Computed values

1. trigonal gallium aluminum arsenide Ga2AlAs3 (P3m1): HSE06@PBE calculated smallest direct gap 1.728 eV
2. trigonal scandium indium nitride Sc2InN3 (P-3m1), -2% biaxial strain in the (10-10) plane: GGA-PBEsol volume 11.3 Å³/atom
3. monoclinic Ta7NbC2N2 (Pm), -3.6% biaxial strain in the (010) plane: GGA-PBEsol density of states within about 0.4 eV of the Fermi level 0.345 states/eV per atom, energy relative to the unstrained cell 64.02 meV/atom, mean in-plane stress, positive in tension -22.51 GPa
4. SnSi3Ge4 (P-43m): GFN1-xTB (tight binding) (remark: doubtful: the gap is so narrow that the bands may be crossed or inverted) calculated band gap 0.08 eV
5. Cd3Br4Cl2 (P-1), -2.4% biaxial strain in the (100) plane: DFT-LDA (remark: doubtful) hole mass (harmonic mean over directions) 1.110 m_e
6. InCu7O4 (C2/m), +1.2% biaxial strain in the (001) plane: optB86b-vdW calculated smallest direct gap 0.719 eV
7. orthorhombic magnesium titanium oxide Mg3Ti2O7 (Cmc21): LAK (remark: doubtful: it includes the strain energy of another functional's geometry) formation energy -3.19 eV/atom
8. cubic Ag-Au-Bi compound AgAu2Bi (F-43m): GGA-PBE volume 21.1 Å³/atom
9. orthorhombic hafnium titanium oxide Hf3TiO8 (Cmmm): r²SCAN (remark: without LO-TO splitting) highest zone-center phonon frequency 719 cm-1
10. SnAsGe2 (Pmm2): GGA-PBEsol mean Fermi velocity 9.606 10⁵ m/s
11. rhombohedral Ru-Ir-Ni-Al compound RuIrNi2Al4 (R-3m): SevenNet-0 (machine-learned potential) formation energy -0.79 eV/atom
12. hexagonal gallium yttrium nitride GaYN2 (P-6m2): PET-OMat-S (machine-learned potential) volume 14.8 Å³/atom